First-principles data

We ran r2SCAN+rVV10 on Si3H8 adsorbed on H-passivated Si(110) with a single H bonded to every outermost Si atom (in-plane cell area 1.25 nm²) and found that its minimum Si(molecule)–H(surface) distance is 3.01 Å. When tetraisopropoxohafnium adsorbed on a full inhibitor layer of aniline (bound by aniline + OH* → C6H6N* + H2O; 4.2 per nm²) on amorphous HfO2 with 6.7 OH/nm² (in-plane cell area 1.19 nm²) is calculated with transition-state theory on ωB97M-V//r2SCAN+rVV10 (remark: not checked against measurements; crowded by its periodic images; one patch of a glass that a learned potential made; with estimated vibrations), the Arrhenius E_des for intact molecular desorption at 250 °C is 1.11 eV, the common logarithm of k_des in s⁻¹ for the molecularly adsorbed species leaving intact at 150 °C is 6.6, the common logarithm of k_des in s⁻¹ for the molecularly adsorbed species leaving intact at 250 °C is 9.2 and the common logarithm of k_des in s⁻¹ for the molecularly adsorbed species leaving intact at 350 °C is 10.9. We ran transition-state theory on optB88-vdW//r2SCAN+rVV10 on MoO2Cl2 adsorbed on a full inhibitor layer of aniline (bound by aniline → C6H6N* + ½ H2; 3.9 per nm²), less one molecule per cell, on Mo(110) + (2×1)-O(3-fold hollow) at θ = 1/2 (1.82 nm² surface unit cell, gas-phase pressure of 10 Pa) (remark: not checked against measurements; with estimated vibrations) and found that its log10(θ) at adsorption-desorption equilibrium for the intact molecule, 400 °C, reactions ignored is -0.6. We ran r2SCAN+rVV10 on the reaction Mo(CO)6 → Mo(CO)5* + CO* at a full inhibitor layer of butylphosphonic acid (bound by BuPO3H2 → PC4H10O3* + ½ H2; 5.6 per nm²), less one molecule per cell, on pristine (100) surface of TiN (in-plane cell area 1.78 nm²) (remark: not checked against measurements; a surface atom is drawn up, over an unknown barrier; from a constrained structure, not a true saddle; its electronic state is in doubt) and found that its activation barrier relative to the adsorbed state is 5.66 eV. We ran r2SCAN+rVV10 on the reaction Ru(acac)(CO)2* + H2 → RuH(CO)2* + Hacac on β-Si3N4(0001) with 6.0 OH and 6.0 NH per nm², carrying the product of O-H* + Ru(acac)2(CO)2 → O-Ru(acac)(CO)2* + Hacac (in-plane cell area 1.50 nm²) (remark: the precursor's own reaction is doubtful; the slab has a lower form) and found that its ΔE_ZPE of the transition state with respect to the isolated reactants is 0.11 eV. When the reaction Ru(cymene)(chd·H)* + H2 → Ru(chd·H)(H2)* + cymene (with the co-reactant's H-H bond parted) on hydroxylated monoclinic ZrO2(-111), with 4.5 bridging OH per nm², carrying the product of O-H* + Ru(cymene)(chd) → O-Ru(cymene)(chd·H)* (in-plane cell area 1.33 nm²) is calculated with r2SCAN+rVV10, the newly formed Ru-H bond length in the product is 1.54 Å. When the reaction Hf(NMe2)4 → Hf(NMe2)3* + NMe2* (Hf(NMe2)4 = tetrakis(dimethylamido)hafnium) at a full inhibitor layer of butyltrihydroxysilane (bound by Si(nBu)(OH)3 → SiC4H11O3* + ½ H2; 5.4 per nm²), less one molecule per cell, on clean Cu(111) surface (1.48 nm² surface unit cell, gas-phase pressure of 10 Pa) is calculated with transition-state theory on rev-vdW-DF2//r2SCAN+rVV10 (remark: not checked against measurements; a surface atom is drawn up, over an unknown barrier; from a constrained structure, not a true saddle; the inhibitors move aside, over an unknown barrier; the reference layer relaxed to a lower form; with estimated vibrations), the log10(k/s⁻¹) from the adsorbed state at 250 °C is -28.0. When the reaction [C6H15O3Si]* + HfCp2Me2 → Me* + [C6H15O3Si]Hf(C5H5)2Me* (HfCp2Me2 = bis(cyclopentadienyl)dimethylhafnium) at a full inhibitor layer of trimethoxy(propyl)silane (bound by Si(nPr)(OMe)3 → SiC6H15O3* + ½ H2; 1.9 per nm²), less one molecule per cell, on clean Ru(0001) surface (1.57 nm² surface unit cell, gas-phase pressure of 10 Pa) is calculated with transition-state theory on rev-vdW-DF2//r2SCAN+rVV10 (remark: not checked against measurements; from a constrained structure, not a true saddle; with estimated vibrations), the log10(k/s⁻¹) from the adsorbed state at 250 °C is -2.9.